Simulation summary

2H-aluminum nitride, point defect Os(Al), charge +2, spin 1/2, about Cs symmetry, nucleus: Al with 4 N at 1.85 to 1.98 Å, 2.99 Å from the atom with the most spin, mean of 2 alike by hybrid DFT (HSE06) (remark: the isotropic part lacks core polarization) → isotropic hyperfine parameter a for ²⁷Al 20.6 MHz, ²⁷Al anisotropic hyperfine constant b (A∥ = a + 2b) 2.51 MHz
α-Al2O3 [R-3c], Y on Al's site next to a vacancy of O, charge -1, spin 1/2, about C1 symmetry, nucleus: Al with 5 O at 1.82 to 2.05 Å, 2.7 Å from the atom with the most spin by r²SCAN on HSE06 geometries (remark: the isotropic part lacks core polarization) → isotropic hyperfine parameter a for ²⁷Al 476 MHz, ²⁷Al anisotropic hyperfine constant b (A∥ = a + 2b) 23.8 MHz